Computed values

Formula  Space group  System  Functional  Result
Gd₂MnNi₂  Immm  -  GGA-PBEsol  bulk modulus 90 GPa
BSe  R3̄m  -1% biaxial strain in the (0001) plane  DFT-LDA  energy relative to the unstrained cell 3.092 meV/atom; mean in-plane stress, positive in tension -3.085 GPa
NaBa₂AgBr₆  R3  at 0.5 GPa  AM05  volume 34.0 Å³ per atom
Sr₄MgO₅  I4/mmm  -  GGA-PBEsol  lowest optical phonon at the zone centre (negative if imaginary) -220.3 cm⁻¹; mean electronic relative permittivity 3.887; long-wavelength refractive index (mean over directions) 1.972; birefringence (extraordinary less ordinary index) -0.002
Pt₇Te  Fm3̄m  -  GFN1-xTB (tight binding)  elastic constant C11 194.0 GPa; elastic constant C12 204.7 GPa; elastic constant C44 -33.13 GPa
Pt₈NiPd  P4/m  -1.6% biaxial strain in the (001) plane  r²SCAN  volume 14.7 Å³ per atom
ordered GaP₀.₂As₀.₆Sb₀.₂  R3m  -  r²SCAN  formation energy -0.39 eV per atom
ordered Cs₀.₅K₀.₅TlPb  P4mm  -  SevenNet-0 (machine-learned potential)  lowest optical phonon at the zone centre (negative if imaginary) 20.85 cm⁻¹
ordered CuIn₀.₅Al₀.₅SeS  P1  -  HISS  hole mass (harmonic mean over directions) 0.516 m_e; shear modulus (Hill average) 30.48 GPa; Young's modulus (Hill average) 79.96 GPa; highest zone-centre vibration of the computed cell 435.6 cm⁻¹; energy of mixing from Cu2InAlS4 and Cu2InAlSe4 in the I-4 structure 4.663 meV/atom; Poisson's ratio (Hill average) 0.312
ordered GeSe₀.₅Te₀.₅  R3m  -  rev-vdW-DF2  elastic constant C33 35.71 GPa; elastic constant C44 9.93 GPa; Poisson's ratio (Hill average) 0.304
Cu₂HgGeSe₂Te₂  Fmm2  -  HSE  formation energy -0.28 eV per atom
ordered Hf₀.₅Zr₀.₅B  Amm2  -  r²SCAN  density 9.135 g/cm³; mean distance to the nearest neighbour 2.217 Å; mean distance from Hf to its 7 nearest neighbours 2.566 Å; mean distance from Zr to its 7 nearest neighbours 2.577 Å